Simulation summary

| compound | symmetry | case | theory | result |
|---|---|---|---|---|
| Au₂Si | Fm3̄m | - | GGA-PBEsol | shear modulus 31 GPa; Young's modulus 87 GPa |
| CoRhSi₄ | I4₁/amd | - | r²SCAN | volume 14 Å³ per atom |
| TiTa | P4/nmm | - | r²SCAN | largest atomic moment 0.84 μB; magnetisation 0.00 T; size of the spin polarisation at Fermi level 0.00 %; lead of parallel spins over the best other order -20 meV per magnetic atom |
| InPb₃Bi(100) slab | Cm | - | r²SCAN+rVV10 | surface energy 0.5 J/m² |
| CdSn₃GeTe₄Se | P3m1 | - | r²SCANh | energy of formation -0.3 eV per atom |
| HgAs₂ | P3̄m1 | - | phonons at Γ and the response to a field (r²SCAN) | static permittivity, as AMSET was given it 11.1; polar phonon's effective energy 3 meV |
| Rb₂Mn₃Te₄ | Ibam | - | r²SCAN+rVV10 | bulk modulus 22 GPa |
| LiAuGe | P6₃/mmc | - | linear response in PBEsol | electron-phonon coupling λ 0.76 |
| HgCd₂(202̄1) slab | P6₃/mmc | - | r²SCAN+rVV10 | surface energy 0.6 J/m² |
| stishovite (silicon(IV) oxide) | P4₂/mnm | temperature: 300, bands: hse06, carriers: electrons, doping: 19 | strained cells' levels (r²SCAN, without spin-orbit coupling) | electrons' deformation potential 17.6 eV |
| CsNaMo₂O₄ | R3̄m | temperature: 300 | Boltzmann equation in PET-OMat, on a structure that the potential relaxed and DFT didn't | share of the lattice thermal conductivity that is tunnelling between modes at 300 K by the Boltzmann equation in a learned potential 3.70 %; share of the heat-carrying phonons' scattering that is by four-phonon collisions at 300 K by the Boltzmann equation in a learned potential 10.1 %; free path beyond which half of the heat is carried at 300 K by the Boltzmann equation in a learned potential 9.2 nm; lattice thermal conductivity along a at 300 K by the Boltzmann equation in a learned potential 8.23 W/(m K); lattice thermal conductivity along b at 300 K by the Boltzmann equation in a learned potential 8.23 W/(m K); lattice thermal conductivity along c at 300 K by the Boltzmann equation in a learned potential 0.63 W/(m K) |
| HfTi₂TaN₄ | P3̄m1 | - | r²SCAN | calculated band gap 0.0 eV |
| ZnGa₂SnAs₄(102) slab | I4̄2m | - | r²SCAN | ionization potential 5.1 eV |
| chalcopyrite lithium gallium ditelluride(110) slab | - | - | r²SCAN+rVV10 | surface energy 0.4 J/m² |
| CaBi₃O₆ | R3̄ | - | r²SCAN | shear modulus 34 GPa; Young's modulus 89 GPa |
| Ca₃AgHClF₃ | Imm2 | - | r²SCAN | density 3.37 g/cm³; energy above competing phases 121 meV/atom; cohesive energy 4.34 eV/atom |